First-principles data

| compound | symmetry | system | method | defect formation enthalpy ΔH_f [eV] |
|---|---|---|---|---|
| ScFe4Si2 | P42/mnm | neutral Si vacancy, 28-atom cell, from the pure elements | SevenNet-0 (machine-learned potential) | 2.7 |